1. rhombohedral Rb4SSe (R-3m), Ba-for-Rb substitution (10-fold site), 1 of 16 replaced: B3PW91 (remark: doubtful) net spin moment of the cell 1 μB
2. cubic radium lutetium molybdenum oxide (Ra2LuMoO6) (Fm-3m), neutral vacant Lu site, 40-atom cell, chemical potentials of the pure elements: HSE06 (remark: doubtful: it includes the strain energy of another functional's geometry) defect formation energy 4.1 eV
3. tetragonal BaPdGa6 intermetallic (P4/mmm), neutral Ga-on-Pd antisite defect, 32-atom cell, chemical potentials of the pure elements: PBEsol defect formation energy 1.2 eV
4. monoclinic gallium iodide (Ga2I3) (P21/c), (1 0 0) slab, 12.8-Å-thick slab: HSE06 electron affinity 3.2 eV
5. orthorhombic GeSi5 (Pmm2), B-for-Si substitution (site 1 of 7), 1 of 40 replaced: GFN1-xTB (tight binding) theoretical widest gap near the Fermi level 0.225 eV, theoretical gap between filled and empty levels 0.000 eV
6. orthorhombic FeCu2Al2In2 intermetallic (F222): PBEsol net moment 0.1 μB per atom
7. orthorhombic zirconium cobalt palladium germanide (Zr2CoPd3Ge3) (Amm2): PET-OMat-S (machine-learned potential) volume 16 Å³ per atom
8. Ti2Pd2Ag intermetallic, slab cut parallel to the (100) plane, thickness: approx. 15 Å, indexing: ordered cell, substitution: Au for outermost Pd: HSE06 (remark: doubtful) work function 3.7 eV